formula, system, functional, remark, result
amorphous InGaZnO4, "O atom (of a hydroxyl; neighbours Ga at 1.92 Å (which has 4 O), In at 2.22 Å (6 O); H at 0.975 Å; 0.97 Å from the defect) at interstitial H (charge -1; as a hydroxyl; nearest metals Ga at 2.4 Å, Zn at 2.7 Å, In at 2.7 Å, Ga at 2.9 Å and Ga at 3.0 Å)", r2SCAN ΔSCF, "a learned potential made the glass; metals trap two of the electrons, and in HSE06 such forms are almost never as stable as charge +1; includes a lasting rearrangement of the glass; without the cell's charged background, about 0.2 eV higher per unit of positive charge", core-electron binding energy shift ΔCEBE of O 1s from the O mean in the defect-free film 1.52 eV
amorphous SiO2 with 4.1 OH per nm², "O atom (bonded to C and Ti; one of 3 alike) of intact adsorbed Ti(OMe)4, coverage 0.69 per nm²", r2SCAN ΔSCF on r2SCAN+rVV10 geometries, "not checked against measurements; one small patch, and a learned potential made the glass; the surface is metastable, as it has a lower form", core-level O 1s binding-energy shift (relative to O bonded to C and Ti in gaseous Ti(OMe)4) 0.28 eV; initial-state part of the O 1s shift (relative to O bonded to C and Ti in gaseous Ti(OMe)4) 1.02 eV; final-state (screening) part of the O 1s shift (relative to O bonded to C and Ti in gaseous Ti(OMe)4) -0.74 eV